Y3BiRu4O14 [R-3m] / PBEsol+U / band center of the strongest IR absorption 570 1/cm / integrated IR intensity (strongest peak) 7416 km/mol / sum of IR intensities 24813 km/mol / maximum polar-mode LO frequency ω_LO 679 1/cm
Ga1 Li3 O5 Si1 [Pna21, orthorhombic] / r2SCAN meta-GGA / band center of the strongest IR absorption 805 1/cm / integrated IR intensity (strongest peak) 579 km/mol / sum of IR intensities 5489 km/mol / maximum polar-mode LO frequency ω_LO 1080 1/cm